Ti₃AlC₂(0001) on top of GdVO₄(110)
functional: r²SCAN+rVV10
shortest nearest-neighbor distance across the interface: 2.06 angstrom
potential step due to the interface dipole: 0.01 eV